First-principles data

| Compound | Case | Functional | Remark | ΔE of dissociation at 0 K [eV] |
|---|---|---|---|---|
| the gas-phase dissociation Hf(MeCp)(NMe2)3⁺ → Hf(NMe2)3 + MeCp⁺ | - | ωB97M-V//ωB97X-D3(BJ) | not checked against measurements; a ground state's spin is unsure | 5.71 |
| gas-phase dissociation InH2Me⁺ → InHMe + H⁺ | - | ωB97M-V//ωB97X-D3(BJ) | not checked against measurements | 7.79 |
| gas-phase cleavage of the parent ion SiH₃Cl⁺ into the fragment ion SiH₃⁺ and atomic Cl | - | ωB97M-V//ωB97X-D3(BJ) | not checked against measurements | 1.47 |
| the gas-phase dissociation TaH2Cl2⁺ → TaHCl2⁺ + H | - | ωB97M-V//ωB97X-D3(BJ) | not checked against measurements | 3.06 |
| elimination of a neutral H atom from the gas-phase SnHI₂⁺ cation, with rearrangement of the resulting SnI₂⁺ | - | ωB97M-V//ωB97X-D3(BJ) | not checked against measurements | 2.37 |
| AsCl₂(SH)⁻(g) → AsCl₂⁻(g) + SH(g) | - | ωB97M-V//ωB97X-D3(BJ) | not checked against measurements; a ground state's spin is unsure | 2.53 |
| cleavage of free Zr(GeH₃)Cl₃⁺ into Zr(GeH₃)Cl₂ and Cl with the charge retained on the Cl fragment | - | ωB97M-V//ωB97X-D3(BJ) | not checked against measurements | 9.22 |
| gas-phase dissociation NbF5(C2H4)⁺ (in loosely held pieces) → NbF5 + C2H4⁺ | - | ωB97M-V//ωB97X-D3(BJ) | not checked against measurements; DFT may falsely share the charge between the ion's pieces | 0.54 |
| dissociation of YCl₃(NH₃)⁻ into YCl₂(NH₃) and Cl⁻ in the gas phase | - | ωB97M-V//ωB97X-D3(BJ) | not checked against measurements | 2.66 |
| gas-phase dissociation C4F10⁺ → n-C3F7⁺ + CF3 | parent molecule: decafluorobutane | ωB97M-V//ωB97X-D3(BJ) | not checked against measurements | 0.95 |
| SH⁻ loss from SbCl₂(SH)⁻ to form SbCl₂ in the gas phase | - | ωB97M-V//ωB97X-D3(BJ) | not checked against measurements | 2.19 |
| the gas-phase dissociation HfF4(PMe3)⁺ → HfF3(PMe3) + F⁺ | - | ωB97M-V//ωB97X-D3(BJ) | not checked against measurements | 15.90 |
| gas-phase dissociation SiMe2(CF3)⁻ → SiMe2⁻ + CF3 | - | ωB97M-V//ωB97X-D3(BJ) | not checked against measurements | 4.13 |
| gas-phase dissociation MoOCl(OiPr)⁺ → MoOCl + OiPr⁺ (rearranged) | - | ωB97M-V//ωB97X-D3(BJ) | not checked against measurements | 1.67 |
| dissociation of WCl₅(NCO)⁻ into WCl₄(NCO) and Cl⁻ in the gas phase | - | ωB97M-V//ωB97X-D3(BJ) | not checked against measurements; far from the other functionals | 2.77 |
| gas-phase dissociation guan⁻ → (CH3)2NCNCH(CH3)2⁻ + NiPr | parent molecule: the neutral radical of the N,N'-diisopropyl-2-dimethylamidoguanidinato ligand | ωB97M-V//ωB97X-D3(BJ) | not checked against measurements | 4.32 |